Computed values

[PBEsol] Pb5CdSeTe5 [P3m1, no. 156], biaxially strained by -0.8% in the (0001) plane: mean atomic volume = 31.2 Å3/atom
[SCAN] rock-salt HfC [Fm-3m]: mean atomic volume = 12.3 Å3/atom